Within GGA-PBE, monoclinic Rh1 Si1 [P2₁/c] ((001) in-plane biaxial strain of -1.5%) is found to have a largest Rh–ligand distance in the first coordination shell of 3.096 angstrom and a lattice strain Δd/d0 of the (001) planes of 2.056 %.
orthorhombic Li1 Rh3 [Imm2] ((100) in-plane biaxial strain of -1.6%) was studied in GGA-PBE, where its largest Rh–ligand distance in the first coordination shell equals 2.707 angstrom and its lattice strain Δd/d0 of the (100) planes equals 1.059 %.
Within GGA-PBEsol, RhCo11 [Pmm2] is found to have a largest Rh–ligand distance in the first coordination shell of 2.524 angstrom.
Within GGA-PBE, orthorhombic Al8 Cu1 Rh2 Ti1 [Cmmm] (uniaxial strain ε = -1.5% along [001]) is found to have a largest Rh–ligand distance in the first coordination shell of 2.745 angstrom and an average transverse strain of 0.202 %.
orthorhombic Ir1 O4 Rh1 [Cmmm] was studied in GGA-PBEsol, where its largest Rh–ligand distance in the first coordination shell equals 1.983 angstrom.
monoclinic Co2 Ir1 Rh1 [Cm] (uniaxial strain ε = -2% along [010]) was studied in GGA-PBEsol, where its largest Rh–ligand distance in the first coordination shell equals 2.625 angstrom and its average transverse strain equals 0.483 %.